Simulation summary

crystal & space group & system & theory & remark & result \\
\hline
Co1 Cu1 Ti2 & I4/mmm, tetragonal & - & DFT (r2SCAN) & - & transverse wave speed c$_{T}$ in a polycrystalline solid 2.965 km/s; Debye temperature derived from elastic moduli 412.2 K \\
Se3 W1 & P$\bar{4}$2$_{1}$m, tetragonal & - & optB88-vdW & doubtful: it includes the strain energy of another functional's geometry & ΔH$_{f}$ 0.24 eV atom⁻¹ \\
Nb2 S1 Se1 Te2 & P3m1, trigonal & P3m1 ordering, 10% unlike pairs & optB88-vdW & doubtful: it includes the strain energy of another functional's geometry & ΔH$_{f}$ -0.75 eV atom⁻¹ \\
In2 Lu1 O6 Y1 & P$\bar{3}$m1, trigonal & - & CAM-B3LYP & - & computed band gap 6.54 eV \\
Ga1 Pd6 Zr1 & Amm2, orthorhombic & under biaxial strain of +0.5% in the (001) plane & DFT (r2SCAN) & - & cell parameter a 7.888 Å; lattice parameter b 5.630 Å; unit-cell parameter c 16.70 Å; ρ$_{calc}$ 10.74 g cm⁻³; average nearest-neighbor distance ⟨d$_{NN}$⟩ 2.744 Å; smallest first-neighbour distance of palladium 2.658 Å \\
Na2 Se3 Si1 & Cmc2$_{1}$, orthorhombic & under biaxial strain of -0.5% in the (001) plane & hybrid DFT (HSE06) & - & volume 27.7 A^3/atom \\
Cu1 Er2 O4 & I4/mmm, tetragonal & - & SevenNet-l3i5 (machine-learned potential) & without LO-TO splitting & highest optical phonon frequency at Γ 582 cm-1 \\
C2ClNO & P-1 & at 1 GPa & HSE06+D3 & - & longest C–neighbour distance in the first coordination sphere 1.194 Å; dilatation ΔV/V -10.61 % \\